Calculated properties

When triclinic scandium titanium vanadium oxide (ScTi2VO6) (P1, no. 1) is calculated with r2SCAN+U shifted to the HSE06 gap, the theoretical onset above band gap is 0.14 eV, the onset of direct absorption at 10 per μm is 1.97 eV, the direct absorption at 589 nm is 23 per μm and the efficiency of an ideal solar cell 0.5 μm thick by direct absorption is 23.6 %.
When orthorhombic potassium yttrium mercury selenide (KYHgSe3) (Cmcm, no. 63) is calculated with r2SCAN+rVV10 shifted to the HSE06 gap, the theoretical onset above band gap is 0.10 eV, the onset of direct absorption at 10 per μm is 3.24 eV, the direct absorption at 589 nm is 0.00 per μm and the efficiency of an ideal solar cell 0.5 μm thick by direct absorption is 15.9 %.
When orthorhombic CaAg2SiSe4 (I222, no. 23) is calculated with r2SCAN+rVV10 shifted to the HSE06 gap, the theoretical onset above band gap is 1.48 eV, the onset of direct absorption at 10 per μm is 3.01 eV, the direct absorption at 589 nm is 0.53 per μm and the efficiency of an ideal solar cell 0.5 μm thick by direct absorption is 6.0 %.
We ran r2SCAN shifted to the HSE06 gap on orthorhombic potassium neptunium oxide (KNpO3) (Pnma, no. 62) and found that its theoretical onset above band gap is 0.04 eV, its onset of direct absorption at 10 per μm is 2.92 eV, its direct absorption at 589 nm is 0.00 per μm and its efficiency of an ideal solar cell 0.5 μm thick by direct absorption is 7.7 %.
We ran r2SCAN+rVV10 shifted to the HSE06 gap on Rb2Na2CeSe4 (C2/m) and found that its theoretical onset above band gap is 0.31 eV, its onset of direct absorption at 10 per μm is 2.25 eV, its direct absorption at 589 nm is 5.0 per μm and its efficiency of an ideal solar cell 0.5 μm thick by direct absorption is 18.2 %.
When monoclinic CoGa2GeO6 (C2/c, no. 15) is calculated with r2SCAN+U shifted to the HSE06 gap, the theoretical onset above band gap is 1.15 eV, the onset of direct absorption at 10 per μm is 5.05 eV, the direct absorption at 589 nm is 0.00 per μm and the efficiency of an ideal solar cell 0.5 μm thick by direct absorption is 1.0 %.
We ran r2SCAN shifted to the HSE06 gap on tetragonal magnesium gallium chromium selenide (Mg3Ga2Cr12Se24) (I-4m2, no. 119) and found that its theoretical onset above band gap is 0.32 eV, its onset of direct absorption at 10 per μm is 2.02 eV, its direct absorption at 589 nm is 12 per μm and its efficiency of an ideal solar cell 0.5 μm thick by direct absorption is 23.7 %.
When trigonal C6H6Br2 (P3221, no. 154) is calculated with r2SCAN+rVV10 shifted to the HSE06 gap, the theoretical onset above band gap is 0.07 eV, the onset of direct absorption at 10 per μm is 3.04 eV, the direct absorption at 589 nm is 0.00 per μm and the efficiency of an ideal solar cell 0.5 μm thick by direct absorption is 4.2 %.
We ran r2SCAN+rVV10 shifted to the HSE06 gap on monoclinic HfTeSe4 (P2/m, no. 10) and found that its theoretical onset above band gap is 0.18 eV, its onset of direct absorption at 10 per μm is 1.73 eV, its direct absorption at 589 nm is 43 per μm and its efficiency of an ideal solar cell 0.5 μm thick by direct absorption is 29.2 %.
When rhombohedral rubidium lanthanum neptunium selenide (Rb4La3NpSe8) (R-3m, no. 166) is calculated with r2SCAN+rVV10 shifted to the HSE06 gap, the theoretical onset above band gap is 0.10 eV, the onset of direct absorption at 10 per μm is 3.85 eV, the direct absorption at 589 nm is 0.42 per μm and the efficiency of an ideal solar cell 0.5 μm thick by direct absorption is 18.2 %.
When orthorhombic Sr2CdAsP (Cmc21, no. 36) is calculated with r2SCAN+rVV10 shifted to the HSE06 gap, the theoretical onset above band gap is 0.23 eV, the onset of direct absorption at 10 per μm is 2.42 eV, the direct absorption at 589 nm is 4.3 per μm and the efficiency of an ideal solar cell 0.5 μm thick by direct absorption is 25.7 %.
We ran r2SCAN shifted to the HSE06 gap + spin-orbit coupling on hexagonal bismuth selenobromide (P63mc, no. 186) and found that its theoretical onset above band gap is 0.01 eV, its onset of direct absorption at 10 per μm is 1.95 eV, its direct absorption at 589 nm is 14 per μm and its efficiency of an ideal solar cell 0.5 μm thick by direct absorption is 30.3 %.
When tetragonal barium magnesium phosphide (BaMg2P2) (I4/mmm, no. 139) is calculated with r2SCAN shifted to the HSE06 gap, the theoretical onset above band gap is 0.82 eV, the onset of direct absorption at 10 per μm is 2.81 eV, the direct absorption at 589 nm is 0.57 per μm and the efficiency of an ideal solar cell 0.5 μm thick by direct absorption is 11.2 %.
When trigonal thallium silver manganese chloride (TlAgMnCl6) (P312, no. 149) is calculated with r2SCAN+U+rVV10 shifted to the HSE06 gap, the theoretical onset above band gap is 0.49 eV, the onset of direct absorption at 10 per μm is 1.83 eV, the direct absorption at 589 nm is 25 per μm and the efficiency of an ideal solar cell 0.5 μm thick by direct absorption is 19.2 %.
We ran r2SCAN shifted to the HSE06 gap + spin-orbit coupling on tetragonal Ca4BiAsO (I4mm, no. 107) and found that its theoretical onset above band gap is 0.20 eV, its onset of direct absorption at 10 per μm is 2.43 eV, its direct absorption at 589 nm is 5.3 per μm and its efficiency of an ideal solar cell 0.5 μm thick by direct absorption is 25.3 %.
We ran r2SCAN+U+rVV10 shifted to the HSE06 gap on tetragonal potassium nickel chloride (K2NiCl5) (I4mm, no. 107) and found that its theoretical onset above band gap is 0.07 eV, its onset of direct absorption at 10 per μm is 1.52 eV, its direct absorption at 589 nm is 21 per μm and its efficiency of an ideal solar cell 0.5 μm thick by direct absorption is 30.7 %.